Simulation summary

When Rb₂O₆IBr (R3m, #160) is calculated with r²SCAN, the energy of formation is -0.9 eV per atom.